Calculated properties

compound & symmetry & system & functional & theoretical band gap [eV] & experiment \\
\hline
hcp Hf & P6_3/mmc, No. 194 & -1% (10-10) biaxial strain & HSEsol & 0.0 & unstrained Hf (hcp, P63/mmc): band gap = 0 eV (a metal, no gap) \\